{"formula": "a-Ga-Zn-O (cation ratio Ga:Zn = 2:1)", "case": "Ga atom (bonded to 4 O; 3.29 Å from the defect) at an O vacancy (charge 0; the missing O was bonded to 2 Ga and 1 Zn; nearest metals Ga at 1.5 Å, Ga at 1.5 Å, Zn at 2.3 Å, Ga at 2.9 Å and Ga at 3.3 Å)", "xc": "r²SCAN", "remark": "such values missed their lab check; a learned potential made the glass", "quadrupole coupling C_Q of ⁷¹Ga [MHz]": -14.9, "field-gradient asymmetry η": 0.85}
{"formula": "product complex of Sc(N(CH₃)₂)3 + N₂H₄ → Sc(N(CH₃)₂)2(NH₂NH) + HN(CH₃)₂ (gas-phase protolysis)", "case": "spin multiplicity 1", "xc": "ωB97X-D3(BJ)", "H-N distance (bond that the reaction forms) [Å]": 1.02, "H-N Mayer bond order (bond that the reaction forms)": 0.94}
{"formula": "HfN", "sg": "Fm-3m", "case": "I trapped at a vacancy of Hf, I next to 6 N and 12 Hf", "xc": "r²SCAN", "remark": "not checked against measurements; the lowest interstitial has a host atom off its site, which may take a high barrier to reach; the small cell strains the interstitial, raising its energy", "binding energy of interstitial I to the vacancy (positive if they attract, without zero-point energy) [eV]": 6.93, "binding energy of interstitial I to the vacancy (positive if they attract, with zero-point energy) [eV]": 6.95}
{"formula": "splitting of adsorbed H₂ into 2 hydrogen adatoms on the (211) surface of iridium precovered with 2.2 ethylcyclopentadienyl ligands per square nanometer", "case": "A = 1.82 nm²", "xc": "rev-vdW-DF2", "remark": "the saddle is mainly another motion than the bond's breaking", "H-H distance in the transition state (breaking bond) [Å]": 0.78, "magnitude of the transition state's imaginary frequency (rigid slab) [cm-1]": 386, "net Bader charge on the adsorbate in the transition state [e]": -0.02, "zero-point correction to the forward barrier [eV]": 0.01}
{"formula": "a-InGaZnO (In:Ga:Zn = 3:1:1)", "case": "O atom (bonded to 2 In and 2 Ga; 3.60 Å from the defect) at an O vacancy with one H 2.2 Å away (charge -1; as H on metal; the missing O was bonded to 2 In and 1 Zn; the metals nearest to the vacant site are In at 1.6 Å, Zn at 1.7 Å, In at 2.4 Å, Ga at 3.3 Å and In at 3.5 Å)", "xc": "LAK on r2SCAN geometries", "remark": "such values missed their lab check; a learned potential made the glass; it may ionize in a larger cell; metals trap two of the electrons, and in HSE06 such forms are almost never as stable as charge +1; the sign means little, as η is near 1", "quadrupole coupling C_Q of ¹⁷O [MHz]": 1.62}
{"formula": "hydroxylated α-Al₂O₃(0001) with a bridging OH density of 15.3 nm⁻²", "case": "band of the symmetric Mo-Cl stretch of Cl bonded to Mo (mixed with the motion of the slab's own bonds; skeletal bend at Mo bonded to three Cl and two O; one mode per cell) at the reacting site after the step O-MoCl4* + H2O → O-MoCl3(OH)* + HCl (earlier: MoCl5 binds at O-H and loses Cl as HCl), simulation cell of 1.4 nm²", "xc": "rev-vdW-DF2", "remark": "the product may have lower forms", "mean length of the stretching bonds [Å]": 2.345}
{"formula": "InGaZnO₄ (amorphous, quench rate = 3 K/ps)", "case": "interstitial H (charge 0; as H on metal; nearest metals Zn at 1.7 Å, Ga at 2.1 Å, Zn at 2.8 Å, Ga at 3.2 Å and In at 3.4 Å)", "xc": "HSE", "remark": "not checked against measurements; a learned potential made the glass", "energy relative to the mean of the two neighbouring charge states (positive if this form is never stable, counting only the hydride at -1) [eV]": 2.21}
{"formula": "alpha-quartz silicon dioxide", "sg": "P3₂21, No. 154", "case": "B–Ge defect pair (B_Si–Ge_Si), total magnetic moment 1 μB for q = -2 and 0 μB for q = -3, metastable configuration at q = -3", "xc": "HISS", "remark": "one charge is never the lowest (negative U); the pair isn't bound at some charges; an unsure charge correction; one vibration describes it poorly; such values missed their lab check", "Huang Rhys factor (charge -2, from the geometry of charge -3)": 45, "effective phonon energy (charge -2, along the -2/-3 configuration coordinate) [meV]": 43, "Huang Rhys factor (charge -3, from the geometry of charge -2)": 38, "effective phonon energy (charge -3, along the -2/-3 configuration coordinate) [meV]": 65, "emission width at 0 K (hole capture at charge -3) [eV]": 0.58}
{"formula": "Ni(CH2CHCH2)Cp adsorbed on Al-terminated NiAl(100)", "xc": "detailed balance with unit sticking on r2SCAN+rVV10//rev-vdW-DF2", "remark": "the same calculation in rev-vdW-DF2 missed its lab check on binding energies", "log10 of the desorption rate constant in s⁻¹ (200 °C)": -23.5, "log10 of the desorption rate constant in s⁻¹ (300 °C)": -16.1, "log10 of the desorption rate constant in s⁻¹ (400 °C)": -11.0}
{"formula": "TiAl", "sg": "P4/mmm", "case": "L10 structure, in uniaxial strain normal to (001), lateral lattice held", "xc": "r²SCAN", "remark": "run without spin, though a magnetic state lies lower at the highest stress; past the first instability in r2SCAN", "lowest phonon frequency (over a small supercell's wavevectors without the translations, negative if imaginary, at 6% tensile strain) [THz]": -1.25, "lowest phonon frequency (over a small supercell's wavevectors without the translations, negative if imaginary, at 12% tensile strain) [THz]": -2.27, "lowest phonon frequency (over a small supercell's wavevectors without the translations, negative if imaginary, at 18% tensile strain) [THz]": -1.55, "lowest phonon frequency (over a small supercell's wavevectors without the translations, negative if imaginary, at 30% tensile strain) [THz]": -2.06}
{"formula": "tantalum trialuminide (TaAl₃)", "sg": "I4/mmm, No. 139", "case": "D022 structure, [111] tensile loading, all other stress components relaxed to zero", "xc": "r²SCAN", "remark": "not checked against measurements; approximate; only a few wavevectors were tested", "true stress at the first instability (by a soft phonon) [GPa]": 21.7, "engineering tensile strain at the first instability [%]": 13.9}
{"formula": "surface-bound atomic oxygen on copper (100)", "case": "5.1 O/nm² adlayer (3 per cell), weakest-bound atom in its most stable position, in the presence of the other adatoms", "xc": "rev-vdW-DF2", "height of O above the clean surface's top atoms [Å]": 0.90, "distance from O to the nearest Cu [Å]": 1.90, "distance from O to the nearest other O of the layer [Å]": 3.61, "Bader charge of O [e]": -0.98}
{"formula": "bare ZrO₂(001) (monoclinic, rearranged, 2.8 HF adsorbed per nm²)", "case": "reaction HF(g) → HF(surface, split or whole), cell area 1.07 nm²", "xc": "RPA@PBEsol//r2SCAN+rVV10", "remark": "not checked against measurements; a rebuilt layer, which a real surface needn't reach", "mean reaction energy (from zero up to this coverage) [eV]": -2.19}
{"formula": "isolated slab with 6 metal-atom layers built from bulk antipolar Pbca Hf₀.₅Zr₀.₅O₂ in the (001) orientation", "case": "indexed on a 10.0 × 5.2 × 5.1 Å cell, Hf and Zr in alternate planes, bare, doped with 1 Ti for Hf per 53 Å² cell, dopants in the second cation layer", "xc": "r2SCAN+rVV10", "remark": "this method missed its lab check; includes a lasting rearrangement of the host", "segregation energy from the film's middle (negative if favorable) [eV per Ti]": -0.152}
{"formula": "hafnia (HfO₂)", "case": "O recoil, baddeleyite structure, monoclinic angle β = 99°, a < b < c, 0 K, cell size 192 atoms, knock-on atom 3-coordinated by hafnium, initial kinetic energy 27.1 eV, directed about 3° from [100] and 34° from one of its outward bond vectors, recoil axis offset 1.1 Å from the oxygen atom 2.8 Å ahead, single simulation", "xc": "r2SCAN molecular dynamics", "potential energy over the perfect crystal's (at 313.71 fs) [eV]": 13.05, "potential energy over the perfect crystal's (at 467.46 fs) [eV]": 10.67}
{"formula": "P21/c monoclinic phase of ZrO₂ with Y dopants at 12.5% of cation sites and charge-neutralizing O vacancies at 3.12% of sites", "case": "epitaxial constraint: polar phase (111), biaxial strain +2%, orientation of lowest energy for this phase, 1 SQS, Zr₂₈Y₄O₆₂", "xc": "r2SCAN+rVV10", "mean Bader charge of Y [e]": 2.25}
{"formula": "individual Mg atom on the (110) surface of Mo", "case": "not reacted with the substrate", "xc": "RPBE", "remark": "the same calculation in r2SCAN+rVV10 missed its lab check", "binding energy against the free atom (positive if bound) [eV]": 1.69}
{"formula": "amorphous In-Ga-Zn oxide (In:Ga:Zn = 2:1:3)", "case": "O atom (bonded to 2 In, 1 Ga and 1 Zn; 2.83 Å from the defect) at interstitial H (charge +1; as a hydroxyl; nearest metals Ga at 2.5 Å, In at 2.5 Å, Ga at 2.8 Å, Zn at 2.9 Å and In at 2.9 Å)", "xc": "r²SCAN", "remark": "such values missed their lab check; a learned potential made the glass; the sign means little, as η is near 1", "quadrupole coupling C_Q of ¹⁷O [MHz]": 2.80, "field-gradient asymmetry η": 0.95}
{"formula": "a single Sn adatom on Re(0001)", "xc": "transition-state theory on RPBE with r2SCAN+rVV10's prefactor", "remark": "the same calculation in r2SCAN+rVV10 missed its lab check on barriers", "rate per path of hopping in the easiest direction (25 °C) [s⁻¹]": 1.9e+10, "rate per path of hopping in the easiest direction (100 °C) [s⁻¹]": 4.6e+10}
{"formula": "Ta₂AlC", "sg": "P6₃/mmc, No. 194", "case": "Os in an interstitial position (Osᵢ)", "xc": "PBEsol on r2SCAN geometries", "remark": "not checked against measurements", "solution energy (against bulk Os) [eV]": 1.83}
{"formula": "short-circuited TiN(111)/Hf₀.₅Zr₀.₅O₂(001)/TiN(111) capacitor with a polar Pca2_1 film and Ti-terminated electrodes", "case": "8 cation planes thick, ordered alloy, rock-salt TiN strained to fit the film, single domain, polarization counted from cubic fluorite, with Ge in place of all the outermost cations at its top interface, polarized toward the top interface, planes counted from the interface that the polarization points away from", "xc": "r2SCAN+rVV10", "remark": "not checked against measurements; an interface reacted", "density of states at the Fermi level in cation plane 1 [per eV per cation]": 0.18, "density of states at the Fermi level in cation plane 2 [per eV per cation]": 0.0088, "density of states at the Fermi level in cation plane 3 [per eV per cation]": 0.00092, "density of states at the Fermi level in cation plane 4 [per eV per cation]": 7.3e-05, "density of states at the Fermi level in cation plane 5 [per eV per cation]": 5e-05, "density of states at the Fermi level in cation plane 6 [per eV per cation]": 0.00048}
{"formula": "the reaction Ni(CH2CHCH2)Cp(g) + 3 SiH4(g) → NiSi2(s) + CpH(g) + SiH3CH2CHCH2(g) + 4 H2(g)", "xc": "r2SCAN+rVV10//rev-vdW-DF2", "remark": "this method missed its lab check, putting depositions too far uphill", "electronic reaction energy [eV]": -2.18, "reaction free energy with each gas at 1 bar (200 °C) [eV]": -3.28, "reaction free energy with each gas at 1 bar (300 °C) [eV]": -3.51, "reaction free energy with each gas at 1 bar (400 °C) [eV]": -3.74}
{"formula": "Si dangling bond (back-bonded to two Ge and one Si) near the HfO₂/SiO₂/Si₀.₇₅Ge₀.₂₅(001) interface with Si₀.₇₅Ge₀.₂₅ strained to Si", "case": "0.6 Å into the Si0.75Ge0.25 from interface 4, the lower (001) face of Si0.75Ge0.25 against SiO2, total charge 0, reaction: Si-H + H2O → Si-OH + H2", "xc": "RPBE", "remark": "one path at one site in one model; not checked against measurements", "forward barrier [eV]": 1.51, "reverse barrier [eV]": 1.54, "reaction energy (final less initial state) [eV]": -0.03}
{"formula": "silicon (Si)", "case": "Ag–H defect pair (Ag_Si–Hᵢ), lowest-energy configuration for each charge state", "xc": "r²SCAN", "lowest principal value of the elastic dipole (positive if it expands the crystal) (charge +1, Fermi level at the valence band top) [eV]": -2.1, "middle principal value of the elastic dipole (positive if it expands the crystal) (charge +1, Fermi level at the valence band top) [eV]": 5.0, "highest principal value of the elastic dipole (positive if it expands the crystal) (charge +1, Fermi level at the valence band top) [eV]": 13.8}
{"formula": "antipolar orthorhombic (Pbca) HfO2 with Se on 1.56% of the anion sites", "case": "no applied stress or strain, modeled with a Hf₃₂O₆₃Se cell", "xc": "GGA-PBEsol", "remark": "not checked against measurements", "energy relative to the polar Pca21 phase [meV per formula unit]": -18.5}
{"formula": "gas-phase protolysis MoH2(EtCp)2 + N2H4 → MoH2(NH2NH)(EtCp) + EtCpH", "case": "EtCpH: 1-ethylcyclopentadiene", "xc": "r2SCAN-D4//ωB97X-D3(BJ)", "remark": "the same calculation in ωB97M-V missed its lab check on activation energies; the saddle lies below the separated products", "activation enthalpy at 298 K (from separated reactants, singlet path) [kJ/mol]": 127.0}
{"formula": "the gas-phase ligand exchange WBr5 + GeH4 → WHBr4 + GeH3Br", "xc": "transition-state theory with Eckart tunneling on PBE0-D3(BJ)//ωB97X-D3(BJ)", "remark": "not checked against measurements; strong spin-orbit coupling is left out", "log10 of the rate constant in cm³ molecule⁻¹ s⁻¹ (100 °C, high-pressure limit)": -22.1, "log10 of the rate constant in cm³ molecule⁻¹ s⁻¹ (200 °C, high-pressure limit)": -20.4, "log10 of the rate constant in cm³ molecule⁻¹ s⁻¹ (300 °C, high-pressure limit)": -19.2, "log10 of the rate constant in cm³ molecule⁻¹ s⁻¹ (400 °C, high-pressure limit)": -18.4}
{"formula": "monoclinic gallium(III) oxide", "case": "Fe–H defect pair (Fe_Ga–Hᵢ), lowest-energy configuration for each charge state", "xc": "HSE", "remark": "the pair may not be bound; not checked against measurements", "transition level above valence band (+2/+1) [eV]": 0.31, "pressure coefficient of the transition level's height above the valence band (+2/+1) [meV/GPa]": 13, "pressure coefficient of the transition level's depth below the conduction band (+2/+1) [meV/GPa]": 34}
{"formula": "4H-silicon carbide", "case": "Mn incorporated on the Si sublattice (Mn_Si), 4H, site Si_k, q = -1, 2S = 4", "xc": "GGA-PBEsol", "remark": "its small supercell probably lowers the symmetry; rough, as its electronic state depends on the k-points", "distance from Mn to C (the 3 nearest C) [Å]": 1.98, "distance from Mn to C (the 4th nearest C) [Å]": 2.00}
{"formula": "amorphous In-Ga-Zn oxide (In:Ga:Zn = 1:4:1)", "case": "O atom (bonded to 3 Ga at 1.83 to 1.96 Å), defect-free, quenched sample 8", "xc": "HSE06 on r2SCAN geometries", "remark": "such values missed their lab check; a learned potential made the glass", "quadrupole coupling C_Q of ¹⁷O [MHz]": 4.84}
{"formula": "conversion of surface-bound cyclo[C(O)CH₂CH₂CHCHCH₂CH₂CH] to cyclo[C(O)CH₂CH₂CCHCH₂CH₂CH] by O adatoms, with OH* as co-product, on Pt(111)", "xc": "rev-vdW-DF2", "remark": "not checked against measurements", "reaction energy (each species adsorbed separately) [eV]": -0.01}
{"formula": "a-SiOₓ (x = 1.75, Si₄₀O₇₀ model)", "case": "reaction Si-O + H2 → Si-H + H-O of one molecule with one Si-O bond, lowest of all such bonds tested", "xc": "PBE0-D3(BJ) on r2SCAN+rVV10 geometries", "remark": "the same calculation in r2SCAN+rVV10 missed its lab check on reaction energies; the glass is a bond-switching model", "reaction energy (from the free gas and the empty glass, negative if favourable) [eV]": 0.30}